* Fe2Al3Si [Fd-3m]: r²SCAN+DMFT at 600 K with a fixed double counting change in resistivity ρ on lowering the assumed scattering rate from Γ to Γ/10 84 %
* Mn13Fe3 [Amm2]: r²SCAN+DMFT at 600 K with a fixed double counting change in resistivity ρ on lowering the assumed scattering rate from Γ to Γ/10 4 %, paramagnetic PF (DMFT, 600 K) 0.1 μW/(cm K²), DMFT electronic thermal conductivity κe at 600 K 13.3 W/m·K
* LaMn4Al8 [I4/mmm]: r²SCAN+DMFT at 600 K with a fixed double counting change in resistivity ρ on lowering the assumed scattering rate from Γ to Γ/10 11 %, paramagnetic-state electron thermal conductivity at 600 K from dynamical mean-field theory 10.6 W/m·K
* Hf6Co16Ge7 [Fm-3m], double counting: fixed, bands: r2scan, kelvin: 600: r²SCAN+DMFT at 600 K with a fixed double counting change in resistivity ρ on lowering the assumed scattering rate from Γ to Γ/10 72 %
* MnCo3Ge2 [P-3m1], double counting: fixed, bands: r2scan, kelvin: 600: r²SCAN+DMFT at 600 K with a fixed double counting change in resistivity ρ on lowering the assumed scattering rate from Γ to Γ/10 30 %, paramagnetic PF (DMFT, 600 K) 11.9 μW/(cm K²), paramagnetic-state electron thermal conductivity at 600 K from dynamical mean-field theory 10.3 W/m·K
* Mn4RuAl5 [Pmmm]: r²SCAN+DMFT at 600 K with a fixed double counting change in resistivity ρ on lowering the assumed scattering rate from Γ to Γ/10 10 %, paramagnetic PF (DMFT, 600 K) 0.8 μW/(cm K²), paramagnetic-state electron thermal conductivity at 600 K from dynamical mean-field theory 9.8 W/m·K
* Mn2FeSn3 [Cmmm]: r²SCAN+DMFT at 600 K with a fixed double counting change in resistivity ρ on lowering the assumed scattering rate from Γ to Γ/10 4 %, paramagnetic PF (DMFT, 600 K) 0.6 μW/(cm K²), paramagnetic-state electron thermal conductivity at 600 K from dynamical mean-field theory 6.7 W/m·K
* Fe5Ga3 [I4/mmm]: r²SCAN+DMFT at 600 K with a fixed double counting change in resistivity ρ on lowering the assumed scattering rate from Γ to Γ/10 8 %, paramagnetic PF (DMFT, 600 K) 0.3 μW/(cm K²), paramagnetic-state electron thermal conductivity at 600 K from dynamical mean-field theory 9.8 W/m·K
* Fe2CoPt4Cu [P4mm]: r²SCAN+DMFT at 600 K with a fixed double counting change in resistivity ρ on lowering the assumed scattering rate from Γ to Γ/10 12 %, paramagnetic PF (DMFT, 600 K) 0.2 μW/(cm K²), paramagnetic-state electron thermal conductivity at 600 K from dynamical mean-field theory 21.5 W/m·K
* Hf3Fe8Zn [R3m]: r²SCAN+DMFT at 600 K with a fixed double counting change in resistivity ρ on lowering the assumed scattering rate from Γ to Γ/10 10 %, paramagnetic-state electron thermal conductivity at 600 K from dynamical mean-field theory 12.6 W/m·K
* ZrMn6Ga2Sn4 [P6/mmm]: r²SCAN+DMFT at 600 K with a fixed double counting change in resistivity ρ on lowering the assumed scattering rate from Γ to Γ/10 0.00 %, paramagnetic PF (DMFT, 600 K) 0.0 μW/(cm K²), paramagnetic-state electron thermal conductivity at 600 K from dynamical mean-field theory 7.0 W/m·K
* Mn3Fe3Ga2 [P-6m2], double counting: fixed, bands: r2scan, kelvin: 600: r²SCAN+DMFT at 600 K with a fixed double counting change in resistivity ρ on lowering the assumed scattering rate from Γ to Γ/10 1 %, paramagnetic PF (DMFT, 600 K) 0.0 μW/(cm K²), DMFT electronic thermal conductivity κe at 600 K 9.3 W/m·K
* NdFe6Ga6 [Immm]: r²SCAN+DMFT at 600 K with a fixed double counting change in resistivity ρ on lowering the assumed scattering rate from Γ to Γ/10 6 %, paramagnetic PF (DMFT, 600 K) 0.1 μW/(cm K²), paramagnetic-state electron thermal conductivity at 600 K from dynamical mean-field theory 9.7 W/m·K
* DyCo12B6 [R-3m]: r²SCAN+DMFT at 600 K with a fixed double counting change in resistivity ρ on lowering the assumed scattering rate from Γ to Γ/10 57 %
* Fe3Ni5 [Cmmm], j: 0.3, double counting: fixed, bands: r2scan, kelvin: 600: r²SCAN+DMFT at 600 K with J = 0.3 eV and a fixed double counting change in resistivity ρ on lowering the assumed scattering rate from Γ to Γ/10 54 %
* Nd2Co2In [Cmmm]: r²SCAN+DMFT at 600 K with a fixed double counting change in resistivity ρ on lowering the assumed scattering rate from Γ to Γ/10 76 %
* Co5Ru3 [Cmmm]: r²SCAN+DMFT at 600 K with a fixed double counting change in resistivity ρ on lowering the assumed scattering rate from Γ to Γ/10 62 %
* Mn3Ru13 [Amm2]: r²SCAN+DMFT at 600 K with a fixed double counting change in resistivity ρ on lowering the assumed scattering rate from Γ to Γ/10 36 %, paramagnetic PF (DMFT, 600 K) 1.3 μW/(cm K²), paramagnetic-state electron thermal conductivity at 600 K from dynamical mean-field theory 67.7 W/m·K
* CaMnC [P42/nnm], double counting: fixed, bands: r2scan, kelvin: 600: r²SCAN+DMFT at 600 K with a fixed double counting change in resistivity ρ on lowering the assumed scattering rate from Γ to Γ/10 4 %, paramagnetic PF (DMFT, 600 K) 0.1 μW/(cm K²), paramagnetic-state electron thermal conductivity at 600 K from dynamical mean-field theory 5.4 W/m·K
* Fe8Co2Ga [C2/m]: r²SCAN+DMFT at 600 K with a fixed double counting change in resistivity ρ on lowering the assumed scattering rate from Γ to Γ/10 5 %, paramagnetic PF (DMFT, 600 K) 0.0 μW/(cm K²), paramagnetic-state electron thermal conductivity at 600 K from dynamical mean-field theory 14.6 W/m·K
* PrCo12B6 [R-3m]: r²SCAN+DMFT at 600 K with a fixed double counting change in resistivity ρ on lowering the assumed scattering rate from Γ to Γ/10 56 %
* L21 Ni2MnGa: r²SCAN+DMFT at 600 K with a fixed double counting change in resistivity ρ on lowering the assumed scattering rate from Γ to Γ/10 38 %, paramagnetic PF (DMFT, 600 K) 0.4 μW/(cm K²), paramagnetic-state electron thermal conductivity at 600 K from dynamical mean-field theory 17.7 W/m·K
* Sc2Ti2N3 [R-3m], double counting: following, bands: r2scan, kelvin: 600: r²SCAN+DMFT at 600 K change in resistivity ρ on lowering the assumed scattering rate from Γ to Γ/10 86 %
* MnPtZn2 [Fm-3m], double counting: fixed, bands: r2scan, kelvin: 600: r²SCAN+DMFT at 600 K with a fixed double counting change in resistivity ρ on lowering the assumed scattering rate from Γ to Γ/10 1 %, paramagnetic PF (DMFT, 600 K) 0.1 μW/(cm K²), DMFT electronic thermal conductivity κe at 600 K 9.1 W/m·K